{"compound": "single Ir atom on suspended pristine single-layer 1H-MoS₂, 4% biaxial tension applied", "method": "HSE06+rVV10 on r²SCAN+rVV10 geometries", "remark": "not checked against measurements", "permeation barrier across the sheet, referenced to the lowest-energy site [eV]": 1.34}
{"compound": "one Co atom on free-standing monolayer GaSe with one Se vacancy in the upper face", "method": "RPBE on r²SCAN+rVV10 geometries", "remark": "not checked against measurements; leaving the opening costs more", "permeation barrier across the sheet, referenced to the lowest-energy site [eV]": 2.59}
{"compound": "one Ru atom on a free-standing 1H-WSe₂ sheet with an O impurity on one Se site of the upper surface", "method": "rev-vdW-DF2 on r²SCAN+rVV10 geometries", "remark": "not checked against measurements; assumes that the spin changes freely; a lower state that displaces an atom of the sheet isn't counted", "permeation barrier across the sheet, referenced to the lowest-energy site [eV]": 1.85}
{"compound": "lone tantalum atom on a free-standing one-layer GaSe membrane with one missing Se atom in the top face", "method": "RPBE on r²SCAN+rVV10 geometries", "remark": "not checked against measurements; the atom pulls one of the sheet's from its place; leaving the opening costs more", "permeation barrier across the sheet, referenced to the lowest-energy site [eV]": 1.96}
{"compound": "lone Hf atom on a substrate-free pristine 1H-MoSe₂ single layer", "method": "RPBE on r²SCAN+rVV10 geometries", "remark": "not checked against measurements; the top is a crossing of two electronic states; a lower path may be missing; the highest hop lies on one face, not in the crossing; assumes that the spin changes freely; a lower state that displaces an atom of the sheet isn't counted", "permeation barrier across the sheet, referenced to the lowest-energy site [eV]": 1.17}
{"compound": "lone Ir atom on a substrate-free pristine 1H-MoTe₂ single layer", "method": "rev-vdW-DF2 on r²SCAN+rVV10 geometries", "remark": "not checked against measurements", "permeation barrier across the sheet, referenced to the lowest-energy site [eV]": 2.13}
{"compound": "one Mo atom on free-standing pristine monolayer 1H-TaS2", "method": "rev-vdW-DF2", "remark": "not checked against measurements", "permeation barrier across the sheet, referenced to the lowest-energy site [eV]": 2.45}
{"compound": "one Ni atom on free-standing monolayer 1T-PtSe2 with one Pt vacancy", "method": "rev-vdW-DF2 on r²SCAN+rVV10 geometries", "remark": "not checked against measurements; a much deeper state that heals the lattice may be missing; a lower state that displaces an atom of the sheet isn't counted", "permeation barrier across the sheet, referenced to the lowest-energy site [eV]": 1.19}
{"compound": "one Mo atom on free-standing pristine monolayer InSe", "method": "rev-vdW-DF2 on r²SCAN+rVV10 geometries", "remark": "not checked against measurements; the top is a crossing of two electronic states; the highest hop lies on one face, not in the crossing; assumes that the spin changes freely", "permeation barrier across the sheet, referenced to the lowest-energy site [eV]": 2.00}
{"compound": "one Ta atom on a free-standing octahedral (1T) PtSe₂ monolayer missing one Se atom from its upper face", "method": "r²SCAN+rVV10", "remark": "not checked against measurements; may not be converged; assumes that the spin changes freely; a lower state that displaces an atom of the sheet isn't counted; a site away from the opening is lower", "permeation barrier across the sheet, referenced to the lowest-energy site [eV]": 3.74}
{"compound": "Y adatom on suspended graphene with a V_4 vacancy (a C atom plus its three nearest neighbours)", "method": "RPBE on r²SCAN+rVV10 geometries", "remark": "not checked against measurements; leaving the opening costs more", "permeation barrier across the sheet, referenced to the lowest-energy site [eV]": 0.61}
{"compound": "single Co atom on suspended pristine single-layer 1H-WSe₂, 2% biaxial tension applied", "method": "HSE06+rVV10 on r²SCAN+rVV10 geometries", "remark": "not checked against measurements", "permeation barrier across the sheet, referenced to the lowest-energy site [eV]": 1.10}